PBEsol gives Ti3Au4 (I4/mmm) a bulk elastic modulus of 169 GPa.